Simulation summary

* hexagonal chromium dinitride(112̄0) surface [P6̄m2, hexagonal], thickness t = 9.4 Å: PBEsol+U (remark: doubtful) magnetization M 0.33 μ_B/atom
* rhombohedral Sr₂Pt₆BSb [R3̄m, rhombohedral], Al incorporated on the B sublattice, 1/4 substitution: SevenNet-l3i5 (machine-learned potential) ΔE_sub -0.95 eV
* monoclinic ordered Ga₁.₅Al₀.₅Se₀.₅Te₂.₅ [Cm, monoclinic]: r²SCAN electron effective mass 0.20 m_e
* tetragonal ordered Ta₀.₅Nb₀.₅W(110) surface [P4/mmm, tetragonal], thickness t = 4.5 Å: HSE06 calculated E_gap 0.00 eV
* Pt5PdGe2Si [Amm2], (010) surface, 11.4 Å film: r²SCAN surface energy σ 1.35 J m-2
* tetragonal Zr₂CrZn(110) surface [P4/mmm, tetragonal], thickness t = 9.2 Å: r²SCAN+SOC mean density of states in a window of roughly ±0.2 eV centred on EF 0.723 states/eV per atom, highest spin moment of any atom 3.419 μ_B, magnitude of the largest atomic orbital magnetic moment 0.025 μ_B
* FeRhNi6 [P-6m2], neutral Rh-on-Ni antisite (site 2 of 2), 24-atom cell, from the pure elements: PBEsol formation energy E_f 0.19 eV
* orthorhombic Sc₄Sb₃S [Cmmm, orthorhombic]: LDA mean density of states in a window of roughly ±0.4 eV centred on EF 0.385 states/eV per atom
* Au₄Cu₅Zn, film with its surfaces parallel to the (100) planes, ≈13-Å-thick layer with the outermost Au substituted by Pt, indices in the ordered crystal's lattice basis: PBEsol mean density of states in a window of roughly ±0.2 eV centred on EF 0.336 states/eV per atom
* orthorhombic Pt₅Pd₂Zn [Pbam, orthorhombic], Mn incorporated on the Pt sublattice (site 3 of 3), doped with 5% manganese: r²SCAN+rVV10 mean density of states in a window of roughly ±0.4 eV centred on EF 0.968 states/eV per atom, spin polarization ratio near the Fermi energy -0.68 %, highest spin moment of any atom 4.165 μ_B
* tetragonal B₂Si₂Ge₂AsP [P4̄, tetragonal]: WC (remark: doubtful: it includes the strain energy of another functional's geometry) excess enthalpy over a mechanical mixture of P4̄ BSiGeAs and P4̄ BSiGeP 4.576 meV per atom
* Ti2Nb, (001) film, about 13 Å thick, with Hf for the outermost Ti: PBEsol mean density of states in a window of roughly ±0.2 eV centred on EF 1.585 states/eV per atom
* tetragonal ZrTi₅N₆ [P4/mmm, tetragonal], neutral N self-interstitial, 48-atom supercell, referenced to the pure elements: r²SCAN+SOC (remark: doubtful: it includes the strain energy of another functional's geometry) formation energy E_f 3.16 eV
* rhombohedral CoNi₄ [R3̄m, rhombohedral]: PBEsol+DMFT long-time d-shell moment in the paramagnet (maximum over sites) 0.988 μ_B, largest unscreened (instantaneous) d-shell local moment 1.673 μ_B, quasiparticle mass enhancement 1/Z 2.312
* monoclinic ordered Hf₀.₅Ti₀.₅Ni(010) surface [P2₁/m, monoclinic], thickness t = 4.0 Å: r²SCAN mean density of states in a window of roughly ±0.2 eV centred on EF 0.953 states/eV per atom
* hexagonal U₂Ni₃Al [P6₃/mmc, hexagonal]: LDA magnetization M 0.19 μ_B/atom
* tetragonal CaMnSb₂(100) surface [P4/nmm, tetragonal], thickness t = 6.4 Å: PBEsol+SOC (remark: not the ground state) magnetization M 0.57 μ_B/atom
* monoclinic CsK₂₃Ga₂₄H₂₄ [Cm, monoclinic]: HSE06 (remark: doubtful: the run may have ended in a false, metastable or unconverged electronic or spin state) calculated largest energy gap near the Fermi level 0.276 eV, calculated HOMO-LUMO energy gap ΔEHL 0.276 eV
* HfSiO4 [I41/amd]: M06 calculated largest energy gap near the Fermi level 7.984 eV, calculated HOMO-LUMO energy gap ΔEHL 7.984 eV [expt.: HfSiO4 (amorphous): band gap 6.0 eV]
* CeSbTe, (001) film, about 9 Å thick: PBEsol calculated E_gap 0.00 eV
* Cs2K2CdP2 [R-3m], neutral Cs-on-K antisite, 49-atom cell: LDA calculated largest energy gap near the Fermi level 0.582 eV, calculated HOMO-LUMO energy gap ΔEHL 0.582 eV
* Cd4SeSPo2 [I-4]: HISS+SOC electron effective mass 0.05 m_e
* monoclinic MoRu₂(110) surface [C2/m, monoclinic], thickness t = 10.5 Å: r²SCAN+SOC work function 4.12 eV
* chalcopyrite copper aluminum sulfide [I4̄2d, tetragonal], Pd incorporated on the Al sublattice, 1/8 substitution: r²SCAN lattice constant a 5.293 Å, c 10.54 Å, mean dopant–neighbour distance over the 4 closest atoms 2.364 Å, change in average atomic volume 0.508 %